Calculated properties

1. vacancy-ordered double perovskite SnCs₂I₆(111) slab, 13.3 Å film: PET-OMAD-S (machine-learned potential) surface energy per unit area 0.04 J/m^2
2. monoclinic Al₂Cu₃(001) slab (space group C2/m), 8.6 Å film: PBE surface energy per unit area 1.37 J/m^2
3. trigonal HgCdSSe(112̄0) slab (space group P3m1), 8.4 Å film: SCAN (remark: doubtful: it includes the strain energy of another functional's geometry) surface energy per unit area 0.25 J/m^2
4. alpha-Zr(101̄1) slab, 14.8 Å film: r2SCAN (remark: doubtful: it includes the strain energy of another functional's geometry) surface energy per unit area 1.71 J/m^2; vs experimental value: Zr (α (hcp), P63/mmc): mean surface energy = 1.9 J/m²
5. trigonal GaInN₂(112̄0) slab (space group P3m1), 8.4 Å film: MACE-MPA-0 (machine-learned potential) surface energy per unit area 1.19 J/m^2
6. rhombohedral NbHfC₂(112̄0) slab (space group R3̄m), 4.8 Å film: SevenNet-0 (machine-learned potential) surface energy per unit area 3.10 J/m^2
7. orthorhombic MoW₅(010) slab (space group Cmmm), 6.8 Å film: r2SCAN+SOC (remark: doubtful: it includes the strain energy of another functional's geometry) surface energy per unit area 3.55 J/m^2
8. trigonal Cd₂HgS₂Se(112̄0) slab (space group P3m1), 8.4 Å film: PBE+D4 surface energy per unit area 0.42 J/m^2